DFT results

At the PBEsol+SOC level, W at a substitutional site in face-centered cubic nickel (x_W = 12.5%) shows a near-Fermi-level density of states (DOS, window half-width ≈ 0.4 eV) of 1.305 states/eV per atom, a total magnetization of the cell of 0.195 Bohr magnetons, a maximum atom-resolved spin moment of 0.097 Bohr magnetons and a largest single-atom μ<sub>orb</sub> (magnitude) of 0.013 Bohr magnetons.
At the r²SCAN level, neutral interstitial As in InAl<sub>5</sub>PAs<sub>5</sub> (P3m1) (48-atom supercell, referenced to the pure elements) shows an E<sub>form</sub> of 3.3 eV.